Ti$_{2}$CN (R$\bar{3}$m, no. 166), F at the N position, 1 in every 7 substituted by DFT-r2SCAN -> ΔE$_{sub}$ -0.93 eV
CuSe2 (Pnnm), (010) surface, 15.3 Å film by DFT-PBEsol -> mean nearest-neighbour distance 2.404 Å, z$_{max}$ − z$_{min}$ of the slab's atomic positions 13.72 Å, shortest interatomic contact 2.346 Å
GaAlPSb (R3m), (11-20) surface, 8.2 Å film by DFT-PBEsol -> CBM depth below vacuum 4.29 eV
HfPt2Se5Te (Cm), (010) surface, 7.5 Å film by DFT-PBEsol -> mean nearest-neighbour distance 2.470 Å, z$_{max}$ − z$_{min}$ of the slab's atomic positions 7.356 Å, shortest interatomic contact 2.386 Å
ZrMoS4 (Pmmn), sheet, 2 layers by DFT-PBE -> work function 6.15 eV
GeCrTe$_{3}$ (R$\bar{3}$, no. 148), atomically thin sheet, 1L by DFT-HSE06 -> CBM depth below vacuum 4.17 eV
ZnTe (R3m, no. 160), Cl at the Te position, 25% Cl-doped, under +2% (111) epitaxial strain by DFT-PBE -> a 4.458 Å, lattice parameter c 10.45 Å, average of the 4 shortest interatomic distances from the doping site 2.697 Å, lattice volume change on a per-atom basis -0.861 %
AgCdSb$_{3}$ (I4mm, no. 107), atomically thin sheet, 2 monolayers by rVV10 -> mean nearest-neighbour distance 2.937 Å, out-of-plane distance between the outermost atoms 14.21 Å, average interlayer distance d 8.558 Å
W2MoVS8 (Pmm2) by PBE+D3(BJ) -> a 3.150 Å, b lattice parameter 11.88 Å, lattice parameter c 5.462 Å
CrTaO4 (I41md), (110) surface, 9.3 Å film by DFT-PBE -> largest on-site spin moment 2.943 Bohr magnetons
HfSnO$_{4}$ (P2$_{1}$/c, no. 14) by DFT-PBEsol -> atomic volume 12.4 Å^3/atom
Al$_{4}$P$_{3}$Sb (Cm, no. 8), neutral P on the Al site (site 4 of 4), 32-atom host supercell by PBE0@PBE -> computed widest DOS gap near the Fermi level E$_{F}$ 1.369 eV, computed energy gap between occupied and unoccupied states 1.369 eV